Calculated properties

Q: What does RPBE give for V migration along the hcp Ru (10-12)[1-210] symmetric tilt GB (remark: the same calculation in r2SCAN missed its lab check; may depend on the cell's width)?
A: The vanadium interstitial or interstitialcy migration barrier in the [10-1-1] direction is 1.84 eV.

Task: estimate the HSE06 result for an Al_i center in alpha-Al2O3 (total magnetic moment 1 μB for q = 0 and 0 μB for q = -1, metastable configuration at q = 0) (remark: such energies were too low in their lab check).
Answer: E_opt (vertical), electron photoionization to the conduction band from charge -1 2.38 eV and vertical emission energy for recombination of a valence band hole with the defect in charge state -1 5.73 eV

Q: What does r²SCAN give for the Si_Ge–Si_Ge center in alpha-quartz GeO2 [P3_121, No. 152] (defect charge of 0) (remark: such values missed their lab check)?
A: The O 1s EB(defective) − EB(pristine) in the initial-state picture for an atom 3.0 Å from the defect centre is -0.09 eV, the initial-state contribution to the Ge 2p XPS binding-energy shift from the pristine crystal, averaged over 2 atoms 3.5 Å from the defect centre is 0.00 eV, the initial-state contribution to the Ge 2p XPS binding-energy shift from the pristine crystal, averaged over 2 atoms 3.8 Å from the defect centre is 0.01 eV, the Ge 2p EB(defective) − EB(pristine) in the initial-state picture for an atom 4.1 Å from the defect centre is 0.03 eV and the Ge 2p EB(defective) − EB(pristine) in the initial-state picture for an atom 4.5 Å from the defect centre is 0.02 eV.

Task: estimate the PBEsol ΔSCF on r2SCAN+rVV10 geometries result for a C atom (in C2H2; bonded to H and C, and to Si of the surface) of reacted C2H2 (turned into C3H5 (with CH3 from the slab, on Si)) on trimethylsilylated α-cristobalite SiO2(101) (2.4 OSiMe3/nm², 2.4 OH/nm²) (θ = 0.61 nm⁻²) (remark: not checked against measurements; one of several forms of this termination; other products may be lower).
Answer: ΔBE(C 1s) vs. C bonded to H and C in C2H2(g) -3.01 eV